DFT results

formula & symmetry & case & functional & remark & result \\
\hline
Nb2SSeTe2 & P3m1 & on the lattice of Re2SSeTe2 & rev-vdW-DF2 & - & mean distance to the closest neighbouring atom 2.653 angstrom; average distance from the Nb site to its 6 nearest neighbors 2.664 angstrom \\
MgNaBO$_{3}$ & No. 15 & +1% [100] uniaxial strain, lateral dimensions fixed & PBE & - & mean distance to the closest neighbouring atom 1.702 angstrom; shortest Mg–X distance (X in the first shell) 2.093 angstrom; largest Mg–ligand distance in the first coordination shell 2.136 angstrom \\
PtNiSi2 & Pmn21 & +3.38% shear strain between [010] and [100] & PBE & - & mean distance to the closest neighbouring atom 2.360 angstrom; shortest Pt–X distance (X in the first shell) 2.363 angstrom; largest Pt–ligand distance in the first coordination shell 2.839 angstrom \\
ScSb$_{5}$O$_{12}$ & No. 166 & using the LaSb$_{5}$O$_{12}$ cell parameters & PBEsol & - & mean distance to the closest neighbouring atom 2.037 angstrom; average distance from the Sc site to its 12 nearest neighbors 2.637 angstrom \\
PdNi3Si4 & Pm & +3% biaxial strain in the (001) plane, other dimensions held & PBEsol & - & mean distance to the closest neighbouring atom 2.332 angstrom; shortest Ni–X distance (X in the first shell) 2.273 angstrom; largest Ni–ligand distance in the first coordination shell 2.816 angstrom \\
Cd₂Hg₂SeSTe₂ & #25 & ε_biax = -2.25% in the (010) plane, all other strains zero & PBEsol & - & mean distance to the closest neighbouring atom 2.602 angstrom; shortest Se–X distance (X in the first shell) 2.607 angstrom; largest Se–ligand distance in the first coordination shell 2.660 angstrom \\
VMg$_{14}$Na & No. 187 & +1.6% biaxial strain in (0001), no Poisson relaxation & PBEsol & - & mean distance to the closest neighbouring atom 3.096 angstrom; shortest Mg–X distance (X in the first shell) 3.046 angstrom; largest Mg–ligand distance in the first coordination shell 3.269 angstrom \\
Co$_{2}$LiNaO$_{4}$ & No. 25 & -2.4% [001] uniaxial strain, lateral dimensions fixed & PBEsol & - & mean distance to the closest neighbouring atom 1.926 angstrom; shortest Na–X distance (X in the first shell) 2.118 angstrom; largest Na–ligand distance in the first coordination shell 2.275 angstrom \\
NbTaN$_{2}$ & No. 187 & +3.6% [1-100]/[0001] shear strain & PBEsol & - & mean distance to the closest neighbouring atom 2.161 angstrom; shortest Ta–X distance (X in the first shell) 2.156 angstrom; largest Ta–ligand distance in the first coordination shell 2.230 angstrom \\
SnPbNF & - & two-dimensional crystal, -1.2% in-plane biaxial strain & PBEsol & - & mean distance to the closest neighbouring atom 2.269 angstrom; out-of-plane distance between the outermost atoms 2.545 angstrom; shortest Pb–X distance (X in the first shell) 2.373 angstrom; largest Pb–ligand distance in the first coordination shell 2.420 angstrom \\
SnGeBi$_{2}$Te$_{5}$ & No. 8 & +3.6% [100] uniaxial strain, lateral dimensions fixed & PBEsol & - & mean distance to the closest neighbouring atom 2.950 angstrom; shortest Ge–X distance (X in the first shell) 2.830 angstrom; largest Ge–ligand distance in the first coordination shell 3.244 angstrom \\
Hg2SbBr & P3m1 & on the lattice of Hg2BiBr & PBE & - & mean distance to the closest neighbouring atom 2.913 angstrom; average distance from the Sb site to its 6 nearest neighbors 3.024 angstrom \\
Mo$_{2}$NbSe$_{4}$ & No. 12 & +3% [001] uniaxial strain, lateral dimensions fixed & PBEsol & - & mean distance to the closest neighbouring atom 2.548 angstrom; shortest Se–X distance (X in the first shell) 2.496 angstrom; largest Se–ligand distance in the first coordination shell 2.776 angstrom \\
Al$_{2}$Ga$_{3}$P$_{5}$ & No. 160 & using the Ga$_{3}$Al$_{2}$As$_{5}$ cell parameters & PBEsol & - & mean distance to the closest neighbouring atom 2.451 angstrom; average distance from the P site to its 4 nearest neighbors 2.453 angstrom \\
In3GaN4 & Pm & +2.4% shear strain between [010] and [100] & r2SCAN & - & mean distance to the closest neighbouring atom 2.054 angstrom; shortest Ga–X distance (X in the first shell) 1.951 angstrom; largest Ga–ligand distance in the first coordination shell 2.043 angstrom \\
FeNi & No. 8 & +2% biaxial strain in (001), no Poisson relaxation & PBE & - & mean distance to the closest neighbouring atom 2.503 angstrom; shortest Fe–X distance (X in the first shell) 2.486 angstrom; largest Fe–ligand distance in the first coordination shell 2.617 angstrom \\
Ag$_{7}$Li & No. 225 & using the LiPd$_{7}$ cell parameters & PBEsol & - & mean distance to the closest neighbouring atom 2.719 angstrom; average distance from the Ag site to its 12 nearest neighbors 2.719 angstrom \\
Pd$_{2}$GeSi & No. 123 & using the Ni$_{2}$GeSi cell parameters & PBE & - & mean distance to the closest neighbouring atom 2.522 angstrom; average distance from the Pd site to its 13 nearest neighbors 2.666 angstrom \\
InSc$_{3}$N$_{4}$ & No. 166 & using the Sc$_{3}$GaN$_{4}$ cell parameters & PBEsol & - & mean distance to the closest neighbouring atom 2.195 angstrom; average distance from the In site to its 6 nearest neighbors 2.251 angstrom \\
Co$_{2}$Hf & No. 227 & using the TiCo$_{2}$ cell parameters & PBEsol & - & mean distance to the closest neighbouring atom 2.447 angstrom; average distance from the Hf site to its 16 nearest neighbors 2.743 angstrom \\
alpha-GeTe & R3m & +1.5% uniaxial strain along [11-20], other dimensions held & PBEsol & - & mean distance to the closest neighbouring atom 2.835 angstrom; shortest Ge–X distance (X in the first shell) 2.835 angstrom; largest Ge–ligand distance in the first coordination shell 3.151 angstrom \\
Ga$_{3}$Y$_{2}$N$_{5}$ & No. 139 & using the Y$_{2}$Sc$_{3}$N$_{5}$ cell parameters & PBEsol & - & mean distance to the closest neighbouring atom 2.112 angstrom; average distance from the Ga site to its 6 nearest neighbors 2.250 angstrom \\
ZnCu$_{6}$Mg & No. 123 & +1.6% biaxial strain in (110), no Poisson relaxation & r2SCAN & - & mean distance to the closest neighbouring atom 2.590 angstrom; shortest Cu–X distance (X in the first shell) 2.584 angstrom; largest Cu–ligand distance in the first coordination shell 2.678 angstrom \\
NiTeSe & No. 156 & +2% [0001] uniaxial strain, lateral dimensions fixed & PBEsol & - & mean distance to the closest neighbouring atom 2.460 angstrom; shortest Se–X distance (X in the first shell) 2.423 angstrom; largest Se–ligand distance in the first coordination shell 2.423 angstrom \\
Cr$_{3}$Si & No. 223 & +4.5% [110]/[001] shear strain & PBEsol & - & mean distance to the closest neighbouring atom 2.291 angstrom; shortest Si–X distance (X in the first shell) 2.467 angstrom; largest Si–ligand distance in the first coordination shell 2.525 angstrom \\
Pt$_{6}$GeSi$_{2}$ & No. 157 & +2.25% biaxial strain in (0001), no Poisson relaxation & PBEsol & doubtful: the cells may differ in a second way, such as a distortion that only some of them made, so their differences needn't come from the stated change & mean distance to the closest neighbouring atom 2.439 angstrom; shortest Si–X distance (X in the first shell) 2.392 angstrom; largest Si–ligand distance in the first coordination shell 2.392 angstrom \\
ZrMgO$_{3}$ & No. 99 & using the MgTiO$_{3}$ cell parameters & PBE+D3(BJ) & - & mean distance to the closest neighbouring atom 1.978 angstrom; average distance from the Zr site to its 5 nearest neighbors 1.980 angstrom \\
BiNaSe$_{2}$ & No. 160 & using the CuBiSe$_{2}$ cell parameters & PBEsol & - & mean distance to the closest neighbouring atom 2.502 angstrom; average distance from the Na site to its 4 nearest neighbors 2.484 angstrom \\
AsAlN$_{2}$ & No. 156 & using the InAlN$_{2}$ cell parameters & PBEsol & - & mean distance to the closest neighbouring atom 1.955 angstrom; average distance from the As site to its 4 nearest neighbors 2.173 angstrom \\
Hg$_{3}$CdTe$_{4}$ & No. 115 & +3% [100]/[001] shear strain & PBEsol & - & mean distance to the closest neighbouring atom 2.812 angstrom; shortest Cd–X distance (X in the first shell) 2.806 angstrom; largest Cd–ligand distance in the first coordination shell 2.819 angstrom \\
TiHfO$_{4}$ & No. 4 & -2.25% biaxial strain in (001), no Poisson relaxation & PBEsol & - & mean distance to the closest neighbouring atom 1.964 angstrom; shortest Hf–X distance (X in the first shell) 1.992 angstrom; largest Hf–ligand distance in the first coordination shell 2.175 angstrom \\
GaTi$_{2}$C MAX phase & No. 194 & +5.4% [0001]/[11-20] shear strain & PBEsol & - & mean distance to the closest neighbouring atom 2.243 angstrom; shortest Ti–X distance (X in the first shell) 2.079 angstrom; largest Ti–ligand distance in the first coordination shell 2.109 angstrom \\